Calculated properties

Within r2SCAN+rVV10//rev-vdW-DF2, the reaction SiF* → F* + Si* on Si-terminated C49-TiSi2(021) (axes a < c < b) (remark: not checked against measurements) is found to have a reaction energy (each species adsorbed separately) of 0.20 eV.

Within rev-vdW-DF2//r2SCAN+rVV10, the etch step *RuO2F + *F → RuO2F2(g) (the Ru is an adatom, and takes F from the terrace) on Ru(0001) with 4.0 F per nm² on its terrace (1.01 nm² cell) (remark: not checked against measurements; a structure isn't fully relaxed) is found to have a reaction energy (to the adsorbed product in its lowest form found) of 0.45 eV and a desorption energy of the gaseous product (from its lowest adsorbed form found) of 4.53 eV.

Within rev-vdW-DF2//r2SCAN+rVV10, the reaction O-GaEt2* → O-GaHEt* + CH2=CH2 (β-hydride elimination; following O-H* + GaEt3 → O-GaEt2* + C2H6; the grafted Ga is bonded to one O and one OH of the surface) on α-cristobalite SiO2(101) surface with a single-silanol density of 4.9 nm⁻² (cell cross-section 1.63 nm² parallel to the surface) (remark: not checked against measurements) is found to have a reaction energy (to the separated products) of 1.66 eV, a reaction energy (to the separated products, at the best site found) of 1.29 eV, a reaction energy (to the adsorbed products, before desorption) of 1.25 eV and a desorption energy of the gaseous product of 0.42 eV.

Within rev-vdW-DF2//r2SCAN+rVV10, the reaction [C4H4N]* + Hf(NMe2)4 → NMe2* + [C4H4N]Hf(NMe2)3 (Hf(NMe2)4 = tetrakis(dimethylamido)hafnium) at a full inhibitor layer of pyrrole (bound by pyrrole + OH* → C4H4N* + H2O; 3.3 per nm²) on amorphous HfO2 with 6.7 OH per nm² (1.19 nm² cell) (remark: not checked against measurements; one patch of a glass that a learned potential made; other bonds change too) is found to have a reaction energy (from the separated reactants to the separated products) of 0.13 eV.

Within r2SCAN+rVV10, the reaction SiH2* → Si* + H2(g) (elimination from an adsorbed fragment; the group's H leaves with one of its own H atoms) bridging the two atoms of one dimer (Ge and Ge) on otherwise clean Si(001)-2×1, with its top layer of Ge (2.36 nm² cell) (remark: not checked against measurements) is found to have a reaction energy (to the separated products) of 1.53 eV, a reaction energy (to the adsorbed products, before desorption) of 1.46 eV and a desorption energy of the gaseous product of 0.07 eV.

*MoO(CH3)Cl → *Mo(CH3)Cl + *O over Mo(110) was studied in rev-vdW-DF2 (remark: this method puts whole depositions too far uphill), where its reaction energy (each species adsorbed separately) equals -0.78 eV.

the reaction MoCl* + H* → Mo* + HCl* on Si-terminated hexagonal MoSi2(10-11) was studied in RPBE//rev-vdW-DF2 (remark: this method puts whole depositions too far uphill), where its reaction energy (each species adsorbed separately) equals 2.18 eV.

AlCl2I* → AlClI* + Cl* on the Al-terminated θ-CuAl2(001) surface was studied in rev-vdW-DF2 (remark: this method puts whole depositions too far uphill), where its reaction energy (each species adsorbed separately) equals 0.09 eV.

Within r2SCAN+rVV10//rev-vdW-DF2, the reaction of adsorbed IrCl with adsorbed H to give adsorbed Ir and adsorbed HCl on the (111) surface of iridium (remark: this method puts whole depositions too far uphill) is found to have a reaction energy (each species adsorbed separately) of 2.21 eV.

Within optB88-vdW//r2SCAN+rVV10, the reaction [C6H5N]H* + Hf(NMe2)4 → [C6H5N]Hf(NMe2)3* + HNMe2 (Hf(NMe2)4 = tetrakis(dimethylamido)hafnium) at a full inhibitor layer of aniline (bound by aniline + OH* → C6H6N* + H2O; 2.3 per nm²), less one molecule per cell, on hydroxylated m-ZrO2(-111) slab carrying 4.5 bridging OH per nm² (cell footprint 1.33 nm²) (remark: not checked against measurements) is found to have a reaction energy (from the separated reactants to the adsorbed products) of -2.15 eV and a reaction energy (from the separated reactants to the separated products) of -2.58 eV.

The reaction WOCl4 → WOCl3* + Cl* (with one of the surface's O pulled off it and onto the W in the product's settled form) on amorphous Al2O3 film surface with an areal OH density of 7.2/nm² (cell footprint 1.11 nm²) was studied in ωB97M-V//r2SCAN+rVV10 (remark: not checked against measurements; one patch of a glass that a learned potential made; other bonds change too; the slab has a lower form), where its reaction energy (from the separated reactants to the adsorbed products, with the surface annealed) equals -2.40 eV.

Within RPBE//rev-vdW-DF2, dissociation of adsorbed Ru(C2H5)Cl(CO)3 into Ru(C2H4)Cl(CO)3* and H* on Al-terminated RuAl(100) (remark: this method puts whole depositions too far uphill) is found to have a reaction energy (each species adsorbed separately) of 0.58 eV.